Computed values

We ran ωB97X-D3(BJ) on gaseous PF5 (name: phosphorus pentafluoride) and found that its ZPE is 0.462 eV, its min. harmonic vib. freq. is 173 cm^-1 and its highest harmonic vibrational frequency is 1024 cm^-1.

We ran ωB97X-D3(BJ) on gaseous Zr(NH2)(NMe2)2 (name: amidobis(dimethylamido)zirconium) and found that its ZPE is 5.109 eV.

We ran ωB97X-D3(BJ) on gaseous MoHF2⁻ (quintet, anion of: difluorohydridomolybdenum) and found that its ZPE is 0.201 eV.

When gaseous SiCl3(NHtBu)⁺ (doublet, cation of: (tert-butylamino)trichlorosilane) is calculated with ωB97X-D3(BJ), the ZPE is 3.937 eV.

When gaseous HfF2Cl2⁻ (doublet, anion of: dichlorodifluorohafnium) is calculated with ωB97X-D3(BJ), the ZPE is 0.142 eV, the min. harmonic vib. freq. is 68 cm^-1 and the highest harmonic vibrational frequency is 570 cm^-1.

When gaseous OsOF2⁺ (doublet, cation of: difluorooxoosmium) is calculated with ωB97X-D3(BJ), the ZPE is 0.208 eV.

When gaseous CdMe⁻ (singlet, anion of: methylcadmium) is calculated with ωB97X-D3(BJ), the ZPE is 0.876 eV, the min. harmonic vib. freq. is 321 cm^-1 and the highest harmonic vibrational frequency is 3052 cm^-1.

When gaseous SiCl2(PMe3)⁺ (doublet, cation of: dichloro(trimethylphosphine)silicon) is calculated with ωB97X-D3(BJ), the ZPE is 3.260 eV.

We ran ωB97X-D3(BJ) on gaseous AlMe(acac) (name: (acetylacetonato)(methyl)aluminium) and found that its ZPE is 4.080 eV.

When gaseous Mo(CO)4(PMe3) (name: tetracarbonyl(trimethylphosphine)molybdenum) is calculated with ωB97X-D3(BJ), the ZPE is 4.062 eV.

We ran ωB97X-D3(BJ) on gaseous Sn(iPr)(NMe2)2⁻ (singlet, anion of: bis(dimethylamido)(isopropyl)tin) and found that its ZPE is 6.904 eV.

We ran ωB97X-D3(BJ) on gaseous PCl2(OSiMe3) (name: dichloro(trimethylsiloxy)phosphine) and found that its ZPE is 3.287 eV.